Computed values

compound, space group, system, theory, remark, result
CuAu-type GaInAs2, -, "Os_{Ga} defect, In and Ga in alternate (001) planes (the real alloy is mostly random), charge +1", r2SCAN, "such values missed their lab check, which had only other elements; one k-point can split like atoms by about 0.3 eV", "defect-induced change in the 2p binding energy of one gallium atom 4.1 Å from the center of the defect (initial-state model, relative to the perfect crystal) 0.19 eV; Ga 2p binding-energy shift from the defect-free crystal in the initial-state approximation (average of 3 atoms 4.2 Å from the defect center) 0.18 eV; In 3d binding-energy shift from the defect-free crystal in the initial-state approximation (average of 8 atoms 4.2 Å from the defect center) 0.21 eV"
"Si(OH)3-Si(SiH3)2GeH3/H2O etch reaction (SiGe cluster model, Si-Si bond breaking, aqueous)", -, "3 further explicit waters, in pure water, associative path", ωB97M-V/SMD//B3LYP-D4, this method missed its lab check, "gas-phase electronic contribution to the activation free energy at 25 °C 88.4 kJ mol⁻¹; solvation contribution to the Gibbs free energy of activation (implicit solvent, 25 °C) -52.3 kJ mol⁻¹; contribution of the zero-point energy change to the free energy of activation at 25 °C -11.5 kJ mol⁻¹; thermal enthalpy correction to ΔG‡ (excluding ZPE) at 25 °C -0.5 kJ mol⁻¹; entropy term (-TΔS) of the free energy barrier at 25 °C 46.2 kJ mol⁻¹"
amorphous Ga-Zn oxide (Ga:Zn = 1:1), -, "O atom (neighbours Ga at 1.88 Å (which has 4 O), Zn at 1.97 Å (4 O), Ga at 2.00 Å (6 O)), defect-free, quenched sample 7, 1 eV broadening, energy scale calibrated to ZnO's measured peak", r2SCAN with a full core hole, not checked against measurements; a learned potential made the glass, "O K-edge absorption cross section at the 1st of 3 peaks 1.31 Mb; O K-edge XANES peak height (absolute cross section, 2nd of 3 peaks) 0.70 Mb; O K-edge XAS peak height (absolute cross section, 3rd of 3 peaks) 0.42 Mb"
"diamond(100)-(2×1):F, one F on each dimer atom", -, "etch step (*C)2(*CF)CF + H(g) → (*C)(*CF)CHF + *C• (H• breaking the C-C back bond), 1.01 nm² cell", RPBE//r2SCAN+rVV10, not checked against measurements, adsorption energy before reaction (negative if bound) 0.03 eV; reaction energy with the separated reactants as the zero of energy 1.71 eV
the reaction Ru(C2H5)Cp(CO)2(g) + 71/12 O3(g) → Ru(s) + 9 CO2(g) + 13/4 H2(g) + 7/4 H2O(g), -, -, ωB97M(2) with measured sublimation enthalpies, the same calculation in ωB97M-V missed its lab check, enthalpy of reaction at 298 K -48.76 eV
Si(100)-(2×1) slab with one OH at the same end of every dimer in a row and one H at the opposite end, -, "reacted SiCl2 (turned into Cl2HOSi (with OH from the slab, on Si)), coverage 0.85 per nm²", r2SCAN on r2SCAN+rVV10 geometries, "the surface is metastable, as it has a lower form; other products may be lower", "vacuum level (VL) shift due to the adsorbate, referenced to the adsorbate-free surface 0.49 eV"
SiH2Cl2* → SiH2Cl* + Cl* on Ru/Si-terminated RuSi(110) (CsCl-type) with 7.2 Cl per nm² already adsorbed, -, 0.97 nm² cell, harmonic transition-state theory on r2SCAN+rVV10//rev-vdW-DF2, "the same calculation in rev-vdW-DF2 missed its lab check on clean surfaces' barriers; the saddle has no imaginary mode on a rigid slab; the surface itself rearranges; the layer rearranges into a higher form than its reference, and a lower one may exist; the saddle is mainly another motion than the bond's breaking", "common logarithm of the rate constant of the back reaction in s⁻¹ per site, at 300 °C and unit coverages 6.5; log10(sr) at 300 °C, with sr the reactive sticking coefficient without blocking by the layer -7.4"
amorphous indium gallium zinc oxide with an atomic ratio of In:Ga:Zn = 2:3:1, -, "O atom (bonded to 1 In, 2 Ga and 1 Zn; 3.04 Å from the defect) at an O vacancy holding one H (charge +1; as H on metal; the missing O was bonded to 1 In, 1 Ga and 2 Zn; nearest metals Zn at 1.9 Å, Zn at 2.0 Å, Ga at 2.1 Å, In at 2.4 Å and In at 3.3 Å)", r2SCAN, such values missed their lab check; a learned potential made the glass, ¹⁷O quadrupolar coupling constant C_Q 2.69 MHz; EFG asymmetry parameter η 0.71
a-GaZnO (Ga:Zn = 2:1), -, "O atom (neighbours Ga at 1.90 Å (which has 5 O), Zn at 1.90 Å (4 O), Zn at 1.95 Å (4 O)), defect-free, quenched sample 2, 1 eV broadening, energy scale calibrated to ZnO's measured peak", LAK with a full core hole on r2SCAN geometries, not checked against measurements; a learned potential made the glass, "O K-edge absorption cross section at the 1st of 3 peaks 1.04 Mb; O K-edge XANES peak height (absolute cross section, 2nd of 3 peaks) 0.78 Mb; O K-edge XAS peak height (absolute cross section, 3rd of 3 peaks) 0.37 Mb"
reaction Al(CH3)3* → Al(CH3)2* + CH3* on Al-terminated RuAl(100) precovered with 1.9 tmm per nm², -, "1.07 nm² cell, tmm: trimethylenemethane", optB88-vdW//rev-vdW-DF2, the same calculation in rev-vdW-DF2 missed its lab check on clean surfaces' barriers, "Ea of the reverse step, with the products adsorbed apart as the reference 0.79 eV"
amorphous indium gallium zinc oxide with an atomic ratio of In:Ga:Zn = 1:4:1, -, "O atom (bonded to 1 In and 2 Ga; 2.74 Å from the defect) at interstitial H (charge -1; as H on metal; nearest metals Zn at 1.7 Å, In at 1.8 Å, Ga at 2.8 Å, Ga at 2.9 Å and Ga at 3.4 Å)", LAK on r2SCAN geometries, such values missed their lab check; a learned potential made the glass; usually not the lowest form at this charge, ¹⁷O quadrupolar coupling constant C_Q 4.60 MHz
hydroxylated monoclinic HfO2(001) slab carrying 7.6 bridging OH groups per square nanometer, -, "band of the O-H stretch of hydrogen-bonded OH bonded to two Hf (3 modes per cell) at the reacting site before the step O-H* + MoO2Cl2 → O-MoO2Cl* + HCl, 1.1 nm² cell", PBEsol, "not checked against measurements; rough, from few k-points", "integrated IR absorption intensity per cell, summed over both in-plane polarisations 4000 km/mol"
a-InZnO (In:Zn = 2:1), -, "O atom (neighbours In at 2.12 Å (which has 6 O), In at 2.14 Å (3 O), Zn at 2.15 Å (4 O), In at 2.20 Å (5 O); 2.47 Å from the defect) at an O vacancy with one H 3.6 Å away (charge 0; as H on metal; the missing O was bonded to 3 In; the metals nearest to the vacant site are In at 2.0 Å, In at 2.0 Å, In at 2.7 Å, In at 3.4 Å and In at 3.5 Å)", LAK on r2SCAN geometries, a learned potential made the glass; it may ionize in a larger cell; this form is never the stable one in HSE06, s-like net spin within the atom's PAW radius 0.003 electrons; p-orbital spin population in the atom's PAW sphere 0.042 electrons
otherwise clean GaAs(001)-β2(2×4), -, "reaction H2(g) + CH3* → H* + CH4(g) (exchange with a surface group; the molecule's H atom bonds to the surface group's C atom, and the rest of the molecule stays on the surface) at a surface Ga atom at the trench's edge, a neighbouring As bears H, 2.55 nm² cell", RPBE//r2SCAN+rVV10, not checked against measurements, "net reaction energy including product desorption, from separated reactants to separated products 0.02 eV; energy change from the separated reactants to the separated products, at the energetically preferred site found -0.44 eV; energy of the adsorbed products relative to the separated reactants, before desorption 0.14 eV; energy of desorption of the gaseous product -0.12 eV"
orthorhombic Ta2Bi2SrO9, Cmc21, F_{i} defect, r2SCAN, the guest may have taken a host atom's site, distance between F and its nearest neighbor Ta in the +4 charge state 2.02 Å; distance between F and its nearest neighbor Ta in the +3 charge state 2.02 Å; distance between F and its nearest neighbor Ta in the +1 charge state 2.15 Å
periclase (MgO), -, "Re_{Mg} defect, net spin 3 μB at charge +2 and 2 μB at charge +1", HSE06, "such barriers missed their lab check, and real ones can be far lower", Marcus barrier height for electron trapping at the defect with charge +2 0.59 eV; classical hole capture barrier at charge +1 from the configuration coordinate diagram 1.28 eV; Marcus activation energy for hole capture by the defect in charge state +1 1.21 eV
Ta2N, P-31m, "Sb_{N} defect, the lowest of the inequivalent sites", PBEsol on r2SCAN geometries, not checked against measurements, solution energy of Sb relative to bulk Sb and N2 10.16 eV
a-InGaO (In:Ga = 3:1), -, H on metal at interstitial H (charge -1), r2SCAN, "such values missed their lab check, which had only other elements; a learned potential made the glass; some sites may ionize in a larger cell; some sites aren't minima in HSE06; some sites include a lasting rearrangement of the glass; most sites probably have a lower form", "²H quadrupole coupling e²qQ/h (C_Q), average magnitude over 34 sites 0.060 MHz; ²H nuclear quadrupole coupling constant C_Q (absolute value, minimum over 34 sites) 0.022 MHz; highest absolute value of C_Q(²H) across 34 sites 0.110 MHz; variability (1 SD) in the magnitude of the ²H QCC (C_Q) across 34 sites 0.019 MHz; magnitude of the ²H quadrupole coupling constant C_Q (e²qQ/h), mean of 21 sites bonded to 2 In 0.059 MHz; ⟨abs(C_Q)⟩ of ²H over 7 sites bonded to 1 In and 1 Ga 0.069 MHz"
"H_i defect in amorphous In-Mg oxide, cation ratio In:Mg = 5:1", -, 145-atom sample no. 1, r2SCAN, a learned potential made the glass; not checked against measurements; the RPA puts such levels lower in energy; the trap may ionise in a larger cell, "(+1/-1) charge transition level below the conduction band minimum, between the most stable site of each charge state -1.08 eV"
reaction Rh(C2H4)2(Cp)* → Rh(C2H4)2* + (Cp)* on Rh(100), -, -, RPBE//rev-vdW-DF2, "the barrier may be too low, as DFT didn't follow the whole path", apparent activation energy relative to the gas-phase reactant -0.68 eV
O dangling bond (backed by three Hf) with added H near the interface of amorphous HfO2 on monolayer MoS2, -, 1.5 Å into the amorphous HfO2 from interface 2, HISS, one site in one model; a lower structure may be missing; not checked against measurements, "binding energy of H relative to a free H atom (positive if bound), charge state 0 before and after binding 5.09 eV; energy released on binding a free H atom, Fermi level at the middle of the monolayer MoS2 band gap 4.42 eV; Eb (>0 bound, free H atom reference) with EF at the CBM of ML MoS2 3.35 eV"
elementary step CN* → C* + N* on CoAl(110) (Al/Co-terminated), -, -, r2SCAN+rVV10//rev-vdW-DF2, not checked against measurements; the slab's lower magnetic state isn't used, ΔrE for separately adsorbed species -0.22 eV
alpha-Ga2O3, R-3c, "B_{Ga} defect, charge +4, B relaxed off the site, no free-carrier scattering, 1e20 defects/cm³", r2SCAN + T-matrix and Boltzmann transport, "this method missed its lab check on dopants that give free carriers; rough, as an atom is too loosely held to be harmonic", mean phonon-defect scattering rate at 1.5 THz (mass perturbation only) 0.16 ns⁻¹; mean phonon-defect scattering rate at 2 THz (mass perturbation only) 0.49 ns⁻¹; mean phonon-defect scattering rate at 3 THz (mass perturbation only) 2.5 ns⁻¹; mean phonon-defect scattering rate at 4 THz (mass perturbation only) 11 ns⁻¹; mean phonon-defect scattering rate at 6 THz (mass perturbation only) 50 ns⁻¹; mean phonon-defect scattering rate at 8 THz (mass perturbation only) 61 ns⁻¹
"cubic rocksalt (B1) Al0.75Sc0.25N with calcium and titanium substituting 8.33% and 8.33% of the cations, respectively", -, "stress-free, one quasi-random Al28Sc12Ti4Ca4N48 cell", r2SCAN+rVV10, this method missed its lab check, E − Ewz 109.4 meV per formula unit